First-principles data

According to r²SCAN, a defect pair of a vacancy on the N sublattice and substitutional S on the N site (V_N–S_N) in 2H-AlN (in the lowest form on its migration path) (remark: the pair may not be bound; a rival form or path lies close; a doubtful electronic state; not checked against measurements) has a relaxation volume (charge +2, Fermi level at the valence band top) of 11.9 Å³ and a relaxation volume (charge +2, Fermi level at the conduction band bottom) of 25.4 Å³.
According to GGA-PBEsol, substitutional As on the Si site (As_Si) in α-MoSi2 (I4/mmm) (remark: not checked against measurements) has a relaxation volume of 2.6 Å³, a slope of the formation energy with tensile biaxial strain in the (001) plane of -91 meV/% and a slope of the formation energy with tensile strain under uniaxial stress along [100] of -34 meV/%.
At the DD-r2SCAN level, substitutional Ge on the Al site (Ge_Al) in zincblende AlAs (in its lowest form at each charge) (remark: not checked against measurements) shows a relaxation volume (charge +1, Fermi level at the valence band top) of -0.3 Å³, a relaxation volume (charge +1, Fermi level at the conduction band bottom) of -3.2 Å³, a slope of the formation energy with tensile biaxial strain in the (001) plane (charge +1, Fermi level at the valence band top) of 1 meV/% and a slope of the formation energy with tensile strain under uniaxial stress along [110] (charge +1, Fermi level at the valence band top) of 1 meV/%.
At the DD-r2SCAN level, substitutional C on the O site (C_O) in ferroelectric orthorhombic HfO2 (in its lowest form at each charge) (remark: not checked against measurements) shows a relaxation volume (charge -2, Fermi level at the valence band top) of 8.6 Å³, a relaxation volume (charge -2, Fermi level at the conduction band bottom) of 5.0 Å³, a slope of the formation energy with tensile biaxial strain in the (001) plane (charge -2, Fermi level at the valence band top) of -136 meV/% and a slope of the formation energy with tensile strain under uniaxial stress along [100] (charge -2, Fermi level at the valence band top) of 5 meV/%.